When Mo-doped α-Ga$_{2}$O$_{3}$ (R-3c) with 6.25% of the Ga sites substituted (2.6×10²¹ cm⁻³) (periodic array of neutral dopants, at the undoped r2SCAN lattice, site symmetry 3) is calculated with r²SCAN (remark: not checked against measurements), the mean nearest-neighbour distance of molybdenum is 2.084 Å, the min. NN distance of Mo is 2.059 Å, the maximum nearest-neighbor (NN) distance d$_{max}$ of Mo is 2.109 Å, the shift of Mo away from its nominal lattice site is 0.05 Å, the magnetic moment per impurity atom is 3 μB and the average bond length of the replaced host atom before doping is 1.999 Å.